Simulation summary

WSeCl4 in P-1 was studied in HSE06+D3(BJ) (remark: doubtful), where its hole mass (harmonic mean over directions) equals 1.884 m_e.
Within DFT (PBEsol), AgCd2Ga in R3m is found to have a density of states within about 0.2 eV of the Fermi level of 0.298 states/eV per atom, a mean Fermi velocity of 9.807 10⁵ m/s, a shear modulus (Hill average) of 15.53 GPa, a Young's modulus (Hill average) of 43.50 GPa, an elastic constant C11 of 85.43 GPa and an elastic constant C12 of 63.83 GPa.
Cs2Pb2I2Cl3Br in Amm2 was studied in DFT (r2SCAN), where its hole mass (harmonic mean over directions) equals 0.244 m_e and its highest zone-centre vibration of the computed cell equals 216.8 cm⁻¹.
cubic perovskite BaPbO3 was studied in DFT (LDA), where its calculated band gap equals 0.00 eV.